α-quartz silica, Cu<sub>i</sub>–C<sub>O</sub> pair, charge 0, spin 1/2, about C1 symmetry, nucleus: O with 2 Si at 1.60 to 1.63 Å, 2.77 Å from the atom with the most spin
functional: r2SCAN on HSE06 geometries
electric quadrupole interaction constant eQV_zz/h of O-17: -4.78 MHz
spin density integrated over the atom's Voronoi cell: 0.026 electrons

sapphire (aluminum oxide), point defect W<sub>i</sub>, charge +1, spin 1/2, about Ci symmetry, nucleus: O with 4 Al at 1.87 to 2.14 Å and 1 W at 2.15 Å, 2.15 Å from the atom with the most spin, mean of 2 alike
functional: r2SCAN on HSE06 geometries
electric quadrupole interaction constant eQV_zz/h of O-17: 1.69 MHz
spin density integrated over the atom's Voronoi cell: 0.024 electrons

m-hafnia, point defect Ta<sub>Hf</sub>, charge 0, spin 1/2, about C1 symmetry, nucleus: O with 2 Hf at 2.04 to 2.14 Å and 1 Ta at 2.05 Å, 2.05 Å from the atom with the most spin
functional: PBEsol on HSE06 geometries
remark: the sign means little, as η is near 1
electric quadrupole interaction constant eQV_zz/h of O-17: -1.32 MHz